DFT results

We ran DFT-PBE on Ge3C in P-4m2, tetragonal and found that its mean density of states in a window of roughly ±0.4 eV centred on EF is 0.146 states/eV per atom and its alloy formation energy referenced to the Fd-3m phases of carbon and germanium is 535.0 meV atom⁻¹.

We ran DFT-PBE on Y(Hf) in C15 W2Hf in Fd-3m, cubic (site fraction 1/8) and found that its mean density of states in a window of roughly ±0.4 eV centred on EF is 0.520 states/eV per atom.

We ran r2SCAN+SOC on ReMo2TiS8 in Pmm2, orthorhombic and found that its mean density of states in a window of roughly ±0.4 eV centred on EF is 0.397 states/eV per atom.

When Si5C in P-6m2 is calculated with SCAN, the mean density of states in a window of roughly ±0.4 eV centred on EF is 0.102 states/eV per atom.

When C(N) in Zr2N in P4_2/mnm, tetragonal (site fraction 1/8) is calculated with DFT-PBEsol, the mean density of states in a window of roughly ±0.4 eV centred on EF is 0.545 states/eV per atom.

We ran rSCAN on Al3InC3 in P-6m2, hexagonal and found that its mean density of states in a window of roughly ±0.4 eV centred on EF is 0.218 states/eV per atom.

When CrMoW2N4 in P3m1, trigonal is calculated with LAK (remark: doubtful), the mean density of states in a window of roughly ±0.4 eV centred on EF is 0.450 states/eV per atom.

We ran vdW-DF on Ru(Co) (site 2 of 2) in NiCo3Si8 in Cmmm, orthorhombic (site fraction 1/6) and found that its mean density of states in a window of roughly ±0.4 eV centred on EF is 0.290 states/eV per atom.

We ran DFT (LDA) on neutral V(Si) (site 1 of 4) in Si4GeC3 in Cm, monoclinic (periodic cell with 32 atoms) and found that its mean density of states in a window of roughly ±0.4 eV centred on EF is 0.099 states/eV per atom.

We ran revPBE on In in Fm-3m and found that its mean density of states in a window of roughly ±0.4 eV centred on EF is 0.511 states/eV per atom.

We ran WC on GaScP2 in P4/mmm (remark: doubtful: the average over energy may be far from the value at the Fermi level itself, and can even change the other way) and found that its mean density of states in a window of roughly ±0.4 eV centred on EF is 0.360 states/eV per atom.

We ran PBE+D3(BJ) on Mo3NbSe8 in P-6m2, hexagonal and found that its mean density of states in a window of roughly ±0.4 eV centred on EF is 0.222 states/eV per atom.